compound & space group & method & result \\
\hline
CsLuS2 & R-3m & the study of doping limits (r²SCAN+rVV10, against HSE06's band edges) & p-type doping limit relative to the valence band maximum -0.36 eV; depth of the n-type pinning level below the bottom of the conduction band -0.79 eV \\
LaLuSe$_{2}$S & P2$_{1}$/m, No. 11 & the study of doping limits (r²SCAN, against HSE06's band edges) & p-type doping limit relative to the valence band maximum -0.38 eV; depth of the n-type pinning level below the bottom of the conduction band -0.64 eV; max(n-type doping limit below CBM, p-type doping limit above VBM) -0.38 eV \\
CdCl$_{2}$ & Pnnm, No. 58 & the study of doping limits (r²SCAN, against HSE06's band edges) & p-type doping limit relative to the valence band maximum 1.99 eV; depth of the n-type pinning level below the bottom of the conduction band -0.20 eV \\
ordered Ba$_{0.5}$Ca$_{0.5}$Te & R-3m, No. 166 & the study of doping limits (r²SCAN+rVV10, against HSE06's band edges) & p-type doping limit relative to the valence band maximum -0.70 eV; depth of the n-type pinning level below the bottom of the conduction band -1.25 eV; max(n-type doping limit below CBM, p-type doping limit above VBM) -0.70 eV \\
Li$_{3}$TaTe$_{4}$ & P-43m, No. 215 & the study of doping limits (r²SCAN+rVV10, against HSE06's band edges) & p-type doping limit relative to the valence band maximum 0.55 eV; depth of the n-type pinning level below the bottom of the conduction band 0.49 eV; minimum of the electron and hole doping limits 0.49 eV \\
spinel MgIn$_{2}$O$_{4}$ & - & the study of doping limits (r²SCAN, against HSE06's band edges) & p-type doping limit relative to the valence band maximum 2.03 eV; depth of the n-type pinning level below the bottom of the conduction band -0.30 eV \\
ordered CdSe$_{0.5}$S$_{0.5}$ & Pmc2$_{1}$, No. 26 & the study of doping limits (r²SCAN+rVV10, against HSE06's band edges) & p-type doping limit relative to the valence band maximum -0.10 eV; depth of the n-type pinning level below the bottom of the conduction band -0.84 eV \\
Na3TlI4 & Pm-3m & the study of doping limits (r²SCAN+rVV10, against HSE06's band edges) & p-type doping limit relative to the valence band maximum -1.40 eV; depth of the n-type pinning level below the bottom of the conduction band 1.77 eV \\
rock-salt CaS & Fm-3m & the study of doping limits (r²SCAN, against HSE06's band edges) & p-type doping limit relative to the valence band maximum -0.51 eV; depth of the n-type pinning level below the bottom of the conduction band -1.37 eV \\
KZnP & P6$_{3}$/mmc, No. 194 & the study of doping limits (r²SCAN+rVV10, against HSE06's band edges) & p-type doping limit relative to the valence band maximum -0.98 eV; depth of the n-type pinning level below the bottom of the conduction band -0.39 eV \\
RbLuSe$_{2}$ & R-3m, No. 166 & the study of doping limits (r²SCAN+rVV10, against HSE06's band edges) & p-type doping limit relative to the valence band maximum -0.68 eV; depth of the n-type pinning level below the bottom of the conduction band -0.77 eV \\
Cu$_{2}$MgGeO$_{4}$ & C2/c, No. 15 & the study of doping limits (r²SCAN, against HSE06's band edges) & p-type doping limit relative to the valence band maximum -0.08 eV; depth of the n-type pinning level below the bottom of the conduction band 0.84 eV \\
ordered Ga$_{0.75}$Al$_{0.25}$As & P6$_{3}$mc, No. 186 & the study of doping limits (r²SCAN+rVV10, against HSE06's band edges) & p-type doping limit relative to the valence band maximum -0.95 eV; depth of the n-type pinning level below the bottom of the conduction band -0.08 eV \\
Ag$_{3}$NbSe$_{4}$ & P-43m, No. 215 & the study of doping limits (r²SCAN+rVV10, against HSE06's band edges) & p-type doping limit relative to the valence band maximum 0.11 eV; depth of the n-type pinning level below the bottom of the conduction band 0.86 eV; minimum of the electron and hole doping limits 0.11 eV \\
chalcopyrite InGaP2 & I-42d & the study of doping limits (r²SCAN+rVV10, against HSE06's band edges) & p-type doping limit relative to the valence band maximum -0.50 eV; depth of the n-type pinning level below the bottom of the conduction band -0.25 eV \\
LaMg$_{3}$P$_{3}$ & P6$_{3}$/mmc, No. 194 & the study of doping limits (r²SCAN, against HSE06's band edges) & p-type doping limit relative to the valence band maximum 0.86 eV; depth of the n-type pinning level below the bottom of the conduction band -0.69 eV \\
wurtzite BeTe & - & the study of doping limits (r²SCAN+rVV10, against HSE06's band edges) & p-type doping limit relative to the valence band maximum -1.07 eV; depth of the n-type pinning level below the bottom of the conduction band 0.99 eV \\
CsAu & Fm-3m, No. 225 & the study of doping limits (r²SCAN, against HSE06's band edges) & p-type doping limit relative to the valence band maximum 2.21 eV; depth of the n-type pinning level below the bottom of the conduction band -0.64 eV; minimum of the electron and hole doping limits -0.64 eV \\
antifluorite Na$_{2}$S & - & the study of doping limits (r²SCAN, against HSE06's band edges) & p-type doping limit relative to the valence band maximum 0.50 eV; depth of the n-type pinning level below the bottom of the conduction band -0.65 eV \\
NaLiTe & Pnma, No. 62 & the study of doping limits (r²SCAN, against HSE06's band edges) & p-type doping limit relative to the valence band maximum -0.28 eV; depth of the n-type pinning level below the bottom of the conduction band 0.12 eV \\
Sr2Mg2CuP3 & P63/mmc & the study of doping limits (r²SCAN+rVV10, against HSE06's band edges) & p-type doping limit relative to the valence band maximum -0.79 eV; depth of the n-type pinning level below the bottom of the conduction band 0.38 eV \\
Li$_{3}$La$_{2}$P$_{3}$ & R-3m, No. 166 & the study of doping limits (r²SCAN, against HSE06's band edges) & p-type doping limit relative to the valence band maximum -0.54 eV; depth of the n-type pinning level below the bottom of the conduction band -1.10 eV \\
ordered Mg$_{0.5}$Hg$_{0.5}$O & R-3m, No. 166 & the study of doping limits (r²SCAN, against HSE06's band edges) & p-type doping limit relative to the valence band maximum -0.07 eV; depth of the n-type pinning level below the bottom of the conduction band -0.50 eV \\
Lu$_{2}$Te$_{3}$ & R-3, No. 148 & the study of doping limits (r²SCAN+rVV10, against HSE06's band edges) & p-type doping limit relative to the valence band maximum -0.12 eV; depth of the n-type pinning level below the bottom of the conduction band -0.55 eV \\